DFT results

monoclinic Ag₂SbTe₂Se (space group Cm); DFT (PBEsol); lattice constant a 7.209 angstrom; length of lattice vector b 12.25 angstrom; lattice constant c 7.815 angstrom
monoclinic intermetallic Au₂Ga₅ (space group C2/c); DFT (PBEsol) (remark: without LO-TO splitting); highest-frequency Γ mode without LO–TO splitting 265 1/cm
tetragonal intermetallic BaCaPb (space group P4/nmm); N12-SX; calculated minimum direct band gap 0.499 eV
NbIrNi4 (space group F-43m), neutral Nb vacancy, 24-atom cell; DFT (PBEsol); DOS near E_F (about ±0.4 eV) 1.424 states/eV per atom; spin polarisation in the vicinity of the Fermi level -13.93 %; net spin magnetic moment per cell 4.316 μ_B; largest local spin magnetic moment μ_spin 0.250 μ_B
tetragonal intermetallic MoIr₅Al₄ (space group P4/mmm); OFR2 (remark: doubtful); DOS near E_F (about ±0.4 eV) 0.293 states/eV per atom
monoclinic zirconium titanium tin sulfide (ZrTiSn₂S₈) (space group P2/m), Te_S (next to 2 Sn and 1 Zr), 1 out of 16; DFT-LDA; substitution energy 0.96 eV
triclinic ZnMnSiO₅ (space group P1̄); HISS (remark: not the ground state); calculated max. energy gap near E_F 3.733 eV; calculated gap between the highest occupied and lowest unoccupied levels 3.733 eV; largest local spin magnetic moment μ_spin 2.791 μ_B
Ti5Si3 (space group P63/mcm), Li substituting for Ti (15-fold site), 1 in 20; DFT (r2SCAN); substitution energy 1.70 eV
tetragonal barium silver tin germanide (Ba₂Ag₄SnGe₃) (space group P4̄m2), neutral Va_Ba, pure-element reservoirs, 30-atom supercell; hybrid DFT (HSE06) (remark: doubtful: it includes the strain energy of another functional's geometry); ΔE_f 3.85 eV
tetragonal intermetallic IrCoAl₂ (110) (space group P4/mmm), 6.2-Å-thick slab; DFT (r2SCAN); net magnetic moment μ 0.21 μB/atom
hexagonal intermetallic Co₇Pd₃ (space group P6̄m2), Fe_Co (site 3 of 4), doped with 4.76% iron; DFT (r2SCAN); DOS near E_F (about ±0.4 eV) 0.853 states/eV per atom; spin polarisation in the vicinity of the Fermi level -68.50 %; net spin magnetic moment per cell 43 μ_B; largest local spin magnetic moment μ_spin 3.223 μ_B
CdCl2 (space group R-3m), sheet, 2 layers; SevenNet-l3i5+D3(BJ) (machine-learned potential); energy of cleavage 0.20 J/m2
orthorhombic Ag₂ZnGeSe₃Te (space group Amm2); DFT-LDA; DOS near E_F (about ±0.4 eV) 0.281 states/eV per atom
IrSbP (space group P21/c); DFT (PBEsol); electron effective mass 0.48 m0
orthorhombic intermetallic Sc₂Ni₅Cu₅ (space group Pmmm), neutral Va_Sc (next to 10 Cu and 8 Ni), calculated in a cell of 24 atoms; hybrid DFT (HSE06); DOS near E_F (about ±0.4 eV) 0.374 states/eV per atom
hexagonal intermetallic Hf₃RhPd₂Al₃ (space group P6̄2m); PET-OMAD-S (machine-learned potential); E_form -0.78 eV per atom
monoclinic Cd₅STeSe₃ (space group Pm); DFT (r2SCAN); orientationally averaged effective hole mass (harmonic average) 0.288 m0; mixing energy relative to Cd₅STe₄ and Cd₅SSe₄ in the Cm structure 6.615 meV/atom
trigonal niobium tungsten molybdenum selenide (Nb₂WMoSe₈) (space group P3m1), Cr_Nb (site 1 of 2), 1 out of 8; HISS; net spin magnetic moment per cell 1.071 μ_B; largest local spin magnetic moment μ_spin 3.124 μ_B
ThSe2Cl2 (space group C2/m); vdW-DF-cx; calculated minimum direct band gap 1.137 eV
LaGa2Al4 (space group Cmmm), (100) surface, 4.2 Å film; DFT (r2SCAN) (remark: doubtful); DOS near E_F (about ±0.2 eV) 0.393 states/eV per atom
hexagonal BiSF (space group P6₃mc), neutral Sᵢ, pure-element reservoirs, 24-atom supercell; AM05 (remark: doubtful: it includes the strain energy of another functional's geometry); ΔE_f 1.10 eV
monazite-type SrSeO₄ (001), 10.4-Å-thick slab; HSE12s; calculated band gap E_g 6.23 eV
orthorhombic calcium copper zinc germanide (Ca₂CuZn₄Ge₃) (space group C222), Si_Ge (4-fold site), 1 out of 9; DFT (r2SCAN); DOS near E_F (about ±0.4 eV) 0.248 states/eV per atom
monoclinic barium scandium gold sulfide (BaScAuS₃) (space group P2₁/m), (010) surface plane, 7.8-Å-thick slab; DFT-LDA (remark: doubtful: it includes the strain energy of another functional's geometry); surface formation energy 0.71 J/m2
triclinic Na₂MnP₂O₇ (space group P1̄), Ag_Na (5-fold site), 1 out of 8; DFT (r2SCAN); substitution energy 3.41 eV
monoclinic chromium palladium oxide (CrPd₂O₆) (space group C2/m); r²SCAN+rVV10; lattice constant a 12.23 angstrom; length of lattice vector b 2.983 angstrom; lattice constant c 5.526 angstrom; calculated density 5.978 g/cm^3; nearest-neighbor distance averaged over all atoms 1.959 angstrom; conventional-cell β 95.89 degrees
tetragonal iron nickel arsenide (Fe₂NiAs) (space group I4/mmm); DFT (PBEsol); DOS near E_F (about ±0.4 eV) 0.874 states/eV per atom; spin polarisation in the vicinity of the Fermi level -38.65 %; largest local spin magnetic moment μ_spin 2.365 μ_B
rhombohedral SrInB₂O₆ (space group R3̄), Pb_In, 1 out of 4; DFT (r2SCAN); substitution energy 0.60 eV
monoclinic Sn₄Ge₄SSe₇ (space group Pm), Te_Se (site 5 of 5), 1 out of 14; hybrid DFT (HSE06) (remark: doubtful: it includes the strain energy of another functional's geometry); substitution energy 0.37 eV
tetragonal potassium lithium fluoride (KLi₂F₃) (space group I4/mmm); N12-SX; electron effective mass 0.64 m0
NiWP2 (space group P63/mmc), (10-10) surface, 11.5 Å film; DFT (r2SCAN); DOS near E_F (about ±0.2 eV) 0.416 states/eV per atom
hexagonal intermetallic YAgAl (space group P6̄m2), neutral Y_Ag, calculated in a cell of 36 atoms; DFT (r2SCAN) (remark: doubtful: the result may have an error that comes from the set-up or the analysis); average outward displacement of the defect's nearest neighbors -0.040 angstrom